compound & symmetry & case & functional & remark & result \\
\hline
Ga3Al2Sb5 & Imm2 & - & PET-OMat-S (machine-learned potential) & - & atomic volume 30.1 Å^3/atom \\
IrPt3 & P4/mmm & - & N12-SX & doubtful & density of electronic states g(E) within roughly 0.2 eV on either side of the Fermi level 0.896 states/eV per atom \\
AuCuAsO4 & I-4, no. 82 & - & MACE-MPA-0 (machine-learned potential) & without LO-TO splitting & maximum zone-center phonon frequency (no LO-TO splitting) 688 cm^-1 \\
W2CuAl & Pmmm & - & DFT (LDA) & - & density of electronic states g(E) within roughly 0.2 eV on either side of the Fermi level 0.454 states/eV per atom \\
TaMoPt2Al4 & Pmmm & - & PET-OMAD-S (machine-learned potential) & without LO-TO splitting & maximum zone-center phonon frequency (no LO-TO splitting) 370 cm^-1 \\
Ag6AsPS8 & Pm, no. 6 & uniaxial strain ε = -0.8% along [100] & DD-PBE0 & - & calculated band gap Eg 1.78 eV \\
ZrNbSn intermetallic & I4/mmm, no. 139 & under biaxial strain of +3% in the (110) plane, other dimensions fixed & DFT-r2SCAN & without LO-TO splitting & maximum zone-center phonon frequency (no LO-TO splitting) 221 cm^-1 \\
calcium magnesium selenide (Ca2MgSe3) & P-3m1, no. 164 & - & SCAN+rVV10 & - & atomic volume 24.0 Å^3/atom \\
ordered Ga0.375Al0.625P & P3m1, no. 156 & - & DFT-r2SCAN & - & mass per unit volume 3.002 g/cm^3; nearest-neighbor distance averaged over all atoms 2.366 Å; a-axis length 3.858 Å; length of lattice vector c 25.40 Å; avg. NN distance at the P site (4 neighbors) 2.369 Å \\
copper silicide (Cu3Si2) & R-3m, no. 166 & applied [0001]–[1-100] shear of +2.25% & DFT-HSE06 & - & density of electronic states g(E) within roughly 0.2 eV on either side of the Fermi level 0.237 states/eV per atom; E_strain 0.984 meV per atom; σ_shear 1.125 GPa \\
BSi2P & I-42d, no. 122 & at 2 GPa & DFT-PBEsol & - & atomic volume 14.9 Å^3/atom \\
tantalum titanium germanide (TaTiGe) & Fmmm, no. 69 & - & DFT-PBEsol & - & electron-phonon resistivity at 300 K 32.9 uOhm cm \\